Simulation summary

Tl₂PbSnBr₆ (P4/m), under 4 GPa by LDA -> unit-cell edge length a 7.413 Å, unit-cell parameter c 5.577 Å, ρ_calc 6.579 g/cm3, mean nearest-neighbour (NN) spacing 2.866 Å, avg. NN distance at the Tl site (8 neighbors) 3.476 Å
rock-salt titanium nitride, (111) plane strained biaxially by +2.4%, remaining dimensions unchanged by PBEsol -> calculated band gap 0.00 eV [experiment: unstrained TiN (rock-salt (B1), Fm-3m): band gap 0 eV (a metal, no gap)]
Sn₅GeC₄ (Imm2) by PET-MAD-S 1.6 (machine-learned potential) -> atomic volume 17.9 Å3/atom
ZnHgSSe (Pmm2), +1.5% biaxial strain parallel to (001) by r2SCAN -> maximum first-shell Zn–neighbour separation r_max 2.466 Å, lattice strain perpendicular to the (001) planes -2.008 %
LiZnB2 (P-6m2), at 6 GPa by RPBE+D3 -> density of states within about 0.2 eV of the Fermi energy 0.142 states/eV per atom
AuAlSbCl (R3m), under 1.5 GPa by AM05 -> atomic volume 23.0 Å3/atom
Au2CdInSn (P-6m2) by PBE+D3(BJ) -> density of states within about 0.2 eV of the Fermi energy 0.364 states/eV per atom
K₃GaP₂ (C2/c) by PBE -> unit-cell edge length a 13.67 Å, b-axis lattice constant 8.744 Å, unit-cell parameter c 7.881 Å, ρ_calc 1.825 g/cm3, mean nearest-neighbour (NN) spacing 2.744 Å, lattice parameter β (conventional cell) 105.8 deg
Ba₂SrTi₃O₉ (Cmm2), -1.2% biaxial strain parallel to (010) by PBEsol -> atomic volume 12.2 Å3/atom
CoCuAg₂ (P4/mmm) by EAM (force field) (remark: without LO-TO splitting) -> ω_max(Γ) 225 cm^-1
Nb2TiVO8 (Cm), -2.4% biaxial strain in the (001) plane by PBEsol -> unit-cell edge length a 11.94 Å, b-axis lattice constant 3.807 Å, unit-cell parameter c 6.678 Å, ρ_calc 4.702 g/cm3, mean nearest-neighbour (NN) spacing 1.875 Å, minimum first-shell distance around V 1.848 Å
GaBAs₂ (R3m), -1.5% biaxial strain parallel to (0001) by PBEsol -> unit-cell edge length a 3.635 Å, unit-cell parameter c 18.59 Å, ρ_calc 5.396 g/cm3, mean nearest-neighbour (NN) spacing 2.166 Å, minimum first-shell distance around Ga 2.345 Å, maximum first-shell Ga–neighbour separation r_max 2.446 Å